PBEsol gives Zn substituting for Au (site 1 of 2) in YAu3 (Pmmn) (1 in 24) an energy of substitution of 0.32 eV. r2SCAN+SOC predicts that In substituting for Sn in Zr5SnSb2 (C2/c) (1 in 4) (remark: doubtful: it includes the strain energy of another functional's geometry) has an energy of substitution of 0.27 eV. HSE06 predicts that an Al(Si) center in ordered MgSn₀.₅Si₀.₅N₂ (I-42m, tetragonal) (site fraction 1/5) (remark: doubtful: it includes the strain energy of another functional's geometry) has an energy of substitution of 2.50 eV. MACE-MPA-0 (machine-learned potential) predicts that a Hf(La) center in LaZnAl₂Si (I4mm, tetragonal) (site fraction 1/9) has an energy of substitution of 2.13 eV. PBEsol+D3(BJ) gives Lu substituting for Mg in Mg2GeO4 (Fd-3m) (1 in 8) (remark: doubtful: it includes the strain energy of another functional's geometry) an energy of substitution of 0.40 eV. PBEsol gives Ge substituting for As (site 5 of 6) in Ga4PAs3 (Pm) (1 in 12) an energy of substitution of 1.11 eV. PBEsol gives Sn substituting for Sb in YScSb2 (R-3m) (1 in 14) an energy of substitution of 1.18 eV. PBEsol gives a Pt(Ir) center (next to 6 Gd and 3 In) in GdIrIn (P31m, trigonal) (site fraction 1/9) an energy of substitution of -0.99 eV.